Computed values

[r²SCAN] Sr2Au [Fm-3m, cubic], constrained to the Sr2Ir lattice: mean NN distance = 3.129 angstrom, Au-site bond length averaged over the 8 nearest neighbours = 3.129 angstrom